Sn3WO6 (C2/c), (100) surface, ending in 0.5 Sn (out of Sn2O) over half a plane of O, half a plane of O, O, Sn1.5O (out of Sn2O) and SnW
functional: r2SCAN+rVV10
scalar surface stress ½ Tr f (positive if tensile): 0.3 N/m

VCu3Te3S(11-20) surface (R3m, rhombohedral), outermost layer CuTe, subsurface CuVTeS
functional: r2SCAN meta-GGA
scalar surface stress ½ Tr f (positive if tensile): 0.1 N/m

SrCu2Ga (R-3m), (10-11) surface, ending in half a plane of Ga over Cu
functional: r2SCAN meta-GGA
scalar surface stress ½ Tr f (positive if tensile): 0.2 N/m

Mn2ZnTe4(1 1 1) surface (Fd-3m, cubic), outermost layer a half-occupied layer of Mn, subsurface Zn
functional: r2SCAN+rVV10
scalar surface stress ½ Tr f (positive if tensile): -0.3 N/m

Sr2ZnBiP (P21/m), (001) surface, ending in Sr over Bi
functional: r2SCAN+rVV10
scalar surface stress ½ Tr f (positive if tensile): -0.1 N/m

β-Ta(1 0 0) surface (P4_2/mnm, tetragonal), outermost layer Ta, subsurface 2 Ta
functional: r2SCAN meta-GGA
scalar surface stress ½ Tr f (positive if tensile): 3.0 N/m

ordered Hf0.8Zr0.2N(1 0 0) surface (I4/m, tetragonal), outermost layer a half-occupied layer of ZrN, subsurface HfN
functional: r2SCAN meta-GGA
scalar surface stress ½ Tr f (positive if tensile): 2.6 N/m

Ga3ZnTi2(1 3 1) surface (Cmmm, orthorhombic), outermost layer Ga3ZnTi2, subsurface Ga3ZnTi2
functional: r2SCAN meta-GGA
scalar surface stress ½ Tr f (positive if tensile): 2.3 N/m

Pd(NO3)2 (P21/c), (10-1) surface, ending in half a plane of O over N, O, half a plane of O, half a plane of O, Pd, N, O, half a plane of O and 2 O
functional: r2SCAN+rVV10
scalar surface stress ½ Tr f (positive if tensile): 0.1 N/m

Al22Mo5(1 0 0) surface (Fdd2, orthorhombic), outermost layer Al, subsurface MoAl
functional: r2SCAN meta-GGA
scalar surface stress ½ Tr f (positive if tensile): 2.4 N/m

Ca2NiPtO6 (C2/m), (001) surface, ending in half a plane of Ni over O
functional: r2SCAN meta-GGA
scalar surface stress ½ Tr f (positive if tensile): -1.0 N/m

Al3Co4Si(1 0 0) surface (P4/mmm, tetragonal), outermost layer a half-occupied layer of Co, subsurface Al3Si
functional: r2SCAN meta-GGA
scalar surface stress ½ Tr f (positive if tensile): 3.5 N/m

D022-Ga3Ti(1 1 2) surface, outermost layer Ga3Ti, subsurface Ga3Ti
functional: r2SCAN meta-GGA
scalar surface stress ½ Tr f (positive if tensile): 2.0 N/m

TaPtBaO6(0001) surface (P312, trigonal), outermost layer a half-occupied layer of Ba, subsurface 3 O
functional: r2SCAN meta-GGA
scalar surface stress ½ Tr f (positive if tensile): -0.6 N/m

Na2Te (Fm-3m), (111) surface, ending in Na over Te
functional: r2SCAN+rVV10
scalar surface stress ½ Tr f (positive if tensile): 0.3 N/m

Ta2La2BaN6(0 0 1) surface (I4/mmm, tetragonal), outermost layer a half-occupied layer of Ba, subsurface 2 N
functional: r2SCAN meta-GGA
scalar surface stress ½ Tr f (positive if tensile): 0.4 N/m